Crystal & Space group & Case & Method & Remark & Voronoi atomic spin population ρ [electrons] \\
\hline
4H-SiC & - & S$_{C}$-Be$_{Si}$ associate, 4H polytype, charge +1, spin 1/2, on the hexagonal site of Si and the quasi-cubic site of C, about C1 symmetry, nucleus: Si with 4 C at 1.87 to 1.89 Å, 1.87 Å from the atom with the most spin, the lower in isotropic coupling's size of 2 such & DD-PBE0 on HSE06 geometries & - & 0.003 \\
baddeleyite-type HfO$_2$ & - & Ta$_{Hf}$-Si$_{Hf}$ associate, charge 0, spin 1/2, about C1 symmetry, nucleus: Hf with 7 O at 2.04 to 2.24 Å, 3.46 Å from the atom with the most spin & PBEsol on HSE06 geometries & - & 0.012 \\
HfZrO$_4$ & Pc & C$_{O}$-C$_{O}$ associate, polar orthorhombic phase, Hf and Zr in alternate (001) planes, charge +1, spin 1/2, on the O site with 2 Hf and 2 Zr at a mean 2.19 Å and the O site with 2 Hf and 2 Zr at a mean 2.19 Å, about C1 symmetry, nucleus: Hf with 6 O at 2.03 to 2.26 Å and 1 C at 2.43 Å, 2.43 Å from the atom with the most spin & PBEsol on HSE06 geometries & this charge is never the stable one & 0.011 \\
diamond cubic Si & Fd-3m & Au on Si's site next to Ga on Si's site, charge 0, spin 1, about C3v symmetry, nucleus: Si with 4 Si at 2.34 to 2.36 Å, 3.91 Å from the atom with the most spin, mean of 6 alike & DD-PBE0 on HSE06 geometries & the ground state is unsure & 0.037 \\